We ran r2SCAN shifted to the HSE06 gap on Li5BrCl4 [C2/m] and found that its static refractive index n(0) is 1.74, its high-frequency dielectric constant ε_∞ is 3.02, its index of refraction at 589 nm is 1.76, its long-wavelength refractive-index anisotropy is 0.001, its Δn at 589 nm is 0.001 and its Abbe number is 48.
We ran r2SCAN+U on Ni2HTeO6 [P1] and found that its number of electrons in occupied 3d states per Ni atom is 8.1, its centre of gravity of the occupied Ni 3d states with respect to the top of the valence band is -3.05 eV, its number of electrons in occupied 1s states per H atom is 0.3, its centre of gravity of the occupied H 1s states with respect to the top of the valence band is -6.82 eV, its number of electrons in occupied 5s states per Te atom is 0.7 and its centre of gravity of the occupied Te 5s states with respect to the top of the valence band is -9.88 eV.